Compound; Symmetry; System; Functional; Remark; Result
Mn5Si3-type Ti5Si3; -; Al substituting for Si (Al_Si), 1 in 18; GGA-PBEsol; -; density of electronic states g(E) within roughly 0.4 eV on either side of the Fermi level 0.699 states/eV per atom
MgTiNi4; F-43m, #216; Au substituting for Ni (Au_Ni), 1 in 16; optB88-vdW; -; density of electronic states g(E) within roughly 0.4 eV on either side of the Fermi level 0.866 states/eV per atom
CaY2Al9; R-3m, #166; W substituting for Ca (W_Ca), 1 in 4; r2SCAN+SOC; -; density of electronic states g(E) within roughly 0.4 eV on either side of the Fermi level 0.452 states/eV per atom
Hf2IrAl3; R-3m, #166; -; SCAN; -; density of electronic states g(E) within roughly 0.4 eV on either side of the Fermi level 0.609 states/eV per atom
Ta5NbW6; Immm, #71; neutral Ta vacancy (V_Ta) (site 1 of 3), 24-atom cell; r²SCAN; -; density of electronic states g(E) within roughly 0.4 eV on either side of the Fermi level 0.800 states/eV per atom
Al4N2PAs; R3m, #160; Ge substituting for Al (Ge_Al) (site 4 of 4), 1 in 16; MS1; -; density of electronic states g(E) within roughly 0.4 eV on either side of the Fermi level 0.129 states/eV per atom
Ga6N5As; Cm, #8; neutral Ga vacancy (V_Ga) (site 5 of 6), 24-atom cell; r2SCAN+SOC; doubtful: a label or description may not fit the structure that was computed; density of electronic states g(E) within roughly 0.4 eV on either side of the Fermi level 0.118 states/eV per atom
Mn2Au4Pd3; C2/m, #12; -; r2SCAN+rVV10; not the ground state; "density of electronic states g(E) within roughly 0.4 eV on either side of the Fermi level 0.370 states/eV per atom; electron spin polarization in an energy window around EF -21.26 %; highest spin magnetic moment among all atomic sites 4.321 Bohr magnetons"
Fe5Co3; R-3m, #166; Mn substituting for Fe (Mn_Fe) (next to 8 Fe), 1 in 20; GGA-PBEsol; -; "density of electronic states g(E) within roughly 0.4 eV on either side of the Fermi level 0.757 states/eV per atom; electron spin polarization in an energy window around EF -22.83 %; net magnetic moment of the simulation cell (spin only) 71.78 Bohr magnetons; highest spin magnetic moment among all atomic sites 2.743 Bohr magnetons"
ScTiCu4Al2; Fddd, #70; Zr substituting for Sc (Zr_Sc), 1 in 4; HSE; -; density of electronic states g(E) within roughly 0.4 eV on either side of the Fermi level 0.261 states/eV per atom
LaMnNP; P4/nmm, #129; neutral P vacancy (V_P), 32-atom cell; HSE; -; "density of electronic states g(E) within roughly 0.4 eV on either side of the Fermi level 0.176 states/eV per atom; electron spin polarization in an energy window around EF 3.47 %; net magnetic moment of the simulation cell (spin only) 17.79 Bohr magnetons; highest spin magnetic moment among all atomic sites 2.810 Bohr magnetons"
Zr3NbC2N2; R-3m, #166; Mo substituting for Nb (Mo_Nb), 1 in 4; HSE; -; density of electronic states g(E) within roughly 0.4 eV on either side of the Fermi level 0.263 states/eV per atom
Ti3Zn3N; Fd-3m, #227; Co substituting for Zn (Co_Zn) (6-fold site), 1 in 12; GGA-PBEsol; -; density of electronic states g(E) within roughly 0.4 eV on either side of the Fermi level 0.727 states/eV per atom
Ti4RhBi2; C2/c, #15; neutral Bi-on-Rh antisite defect (Bi_Rh), 28-atom cell; vdW-DF-cx; -; density of electronic states g(E) within roughly 0.4 eV on either side of the Fermi level 1.131 states/eV per atom
Pd3Nb6S16Br2; P1, #1; far pair; vdW-DF3-opt2; -; density of electronic states g(E) within roughly 0.4 eV on either side of the Fermi level 0.228 states/eV per atom
PtNi7Ge5Si3; Pm, #6; -; r²SCAN; -; density of electronic states g(E) within roughly 0.4 eV on either side of the Fermi level 0.289 states/eV per atom